Crystal, Space group, System, Method, Remark, Magnetic moment [μB/atom]
hexagonal Ru4Co5Ni, "P-6m2, hexagonal", -, MS-B86bl, -, 0.88
V2Cu3Ni3, Pmmm, +2.4% uniaxial strain along [010], TASK, -, 0.66
cubic Rb2CoF6, "Fm-3m, cubic", -3.6% uniaxial deformation along [001], r2SCAN+rVV10, -, 0.56
tetragonal Ti5FeZn4, "P4/mmm, tetragonal", keeping the Zr5FeZn4 lattice, DFT-LDA, -, 0.05
NbVI6, P-31m, -1.5% uniaxial strain along [11-20], DFT-LDA, -, 0.37
cubic Ba2SrIrO6, "Fm-3m, cubic", -, hybrid DFT (HSE06), -, 0.30
orthorhombic TiHf2TaO8, "C222, orthorhombic", -, HSEsol, not the ground state, 0.08
monoclinic NbCr2Se5S, "Cm, monoclinic", -, r2SCAN+rVV10, -, 0.58